First-principles data

Crystal, Symmetry, Theory, Formation energy [eV/atom]
cubic perovskite KSnI3, Pm-3m, PET-OMat-S (machine-learned potential), -0.96